DFT results

RPBE//r2SCAN+rVV10 predicts that the reaction S-H* + Ti(NMe2)4 → S-Ti(NMe2)3* + HNMe2 (first ligand exchange) on zinc-blende ZnS(110), with one H2S for each top Zn, a third of them split into SH and H (1.22 nm² cell) (remark: r2SCAN+rVV10 missed its lab check on barriers; no saddle was found; the barrier from the intact adsorbed state is unknown; the reference surface relaxed to a lower form) has an overall barrier (largest rise from any state to a later one, desorption included) of 0.07 eV. r2SCAN gives interstitial Co in densified vitreous SiO2 (EF at midgap) (remark: not checked against measurements; the glass is a bond-switching model) a most stable charge state of 1 e. r2SCAN with semicore states gives an In atom (bonded to 6 O at 2.05 to 2.36 Å) in In-Ga-Zn oxide (amorphous, 2:3:1 metal atomic ratio) (non-defective cell, melt-quench realization 7) (remark: such values missed their lab check, which had only other elements; a learned potential made the glass) a quadrupole coupling C_Q of ¹¹⁵In of 297 MHz. r2SCAN+rVV10//rev-vdW-DF2 predicts that the reaction MeCpH* → (MeCp)* + H* on Si-terminated ZrSi2(021) (axes c < a < b) (MeCpH: 1-methylcyclopentadiene) (remark: the same calculation in rev-vdW-DF2 missed its lab check) has an activation barrier from the adsorbed reactant of 0.85 eV and an energy of the transition state relative to the gas-phase reactant of -0.86 eV.